First-principles data

* Ru(0001), with a full layer of H in fcc hollows, surface Ru atom (bonded to 2 H and 9 Ru; level with the adsorbate-free surface's top heavy atom; one of 3 alike) beside reacted SiMe2(NMe2)2 (turned into C6H19N2Si (with H from the slab, with no bond to the surface)), coverage 0.99 per nm²: RPBE ΔSCF on r²SCAN+rVV10 geometries (remark: its lab check passed, but had no case like this; other products may be lower) Ru 3d5/2 core-level binding energy (CLBE, Fermi-level reference, aligned to one measured peak) 279.73 eV, E_B(Ru 3d5/2) − E_B(substrate Ru 3d5/2) -0.27 eV
* clean RuAl(110) surface, surface Ru atom (bonded to H, 6 Al and 4 Ru; 0.1 Å above the adsorbate-free surface's top heavy atom; one of 2 alike) beside intact adsorbed SiMe3(NHSiMe3), surface coverage 1.00 nm⁻²: RPBE ΔSCF on r²SCAN+rVV10 geometries (remark: its lab check passed, but had no case like this; its calibration, in a metal, may not carry over; at best metastable, as a reacted form is lower) Ru 3d5/2 core-level binding energy (CLBE, Fermi-level reference, aligned to one measured peak) 278.64 eV
* adsorbate-free W (110) facet, Ru atom (bonded to 4 W of the surface) of reacted RuO4 (split into Ru (on W) and 4 × O (on W)), surface coverage 0.88 nm⁻²: RPBE ΔSCF on r²SCAN+rVV10 geometries (remark: its lab check passed, but had no case like this; its calibration, in a metal, may not carry over; other products may be lower; less sure for a transition metal in a compound) Ru 3d5/2 core-level binding energy (CLBE, Fermi-level reference, aligned to one measured peak) 278.94 eV